First-principles data

formula; space group; system; functional; remark; result
Al; Fm-3m; randomly placed interstitial H atoms, 2.9 per 100 lattice sites; DFT (PBEsol); -; "density 2.75 g/cm³; volume change from the perfect crystal with as many sites (uncertain by 0.5 points or more) 0.7 %"
BBr₃* on W(110); -; -; rev-vdW-DF2; "this method missed its lab check; some starts fell apart, so it may be short-lived"; "adsorption energy (negative if bound) -0.81 eV; formation energy (against HBr(g), BH3(g) and H2(g)) -2.90 eV"
wurtzite ZnO with Sr on 4.17% of the cation sites; -; stress-free, one quasi-random Zn46Sr2O48 cell; HSE06 hybrid DFT; not checked against measurements; electromechanical coupling kt² 7.9 %
AlN(10-10), with one NH2 on each top Al and one H on each top N, after adsorbing 6.5 HCl per nm²; -; reaction HCl(g) → HCl(surface, split or whole), 0.93 nm² cell; rev-vdW-DF2//r²SCAN+rVV10; not checked against measurements; "mean reaction energy (from zero up to this coverage) -1.35 eV; mean reaction energy (from 4.3 per nm² up to this coverage) -1.19 eV"